Computed values

| crystal | symmetry | system | theory | computed band-gap energy [eV] |
|---|---|---|---|---|
| PtNa2 | P63/mmc | (10-10)-plane biaxial strain: +1.5% | LAK | 0.34 |
| ordered PbSnS1.5Se0.5 | R3m | - | r2SCAN | 0.21 |